First-principles data

- PtPd3Ga4 (R3): SevenNet-l3i5 (machine-learned potential) bulk modulus 127 GPa
- rhombohedral S1 Se2 Y2 (R3m): r2SCAN+rVV10 mean electron effective mass 0.72 m_e